Calculated properties

When CdPbS2 (space group C2/m, No. 12) is calculated with PET-OMat-S (machine-learned potential) (remark: doubtful: the cell and its end members may not have kept one structure), the excess enthalpy over a mechanical mixture of Fm-3m PbS and Fm-3m CdS is 22.81 meV per atom.
When a neutral Lu vacancy in LuBiO4 (space group C2/c) (24-atom cell) is calculated with DFT (LDA) (remark: doubtful), the calculated largest Eg near the Fermi energy is 0.341 eV.
We ran DFT-PBEsol on K4In3GaS8 (space group P1) and found that its E_f is -0.96 eV atom⁻¹.
We ran DFT (r2SCAN) on Y2NbVO8 (space group I-4m2, No. 119) and found that its effective mass of electrons is 1.47 m₀.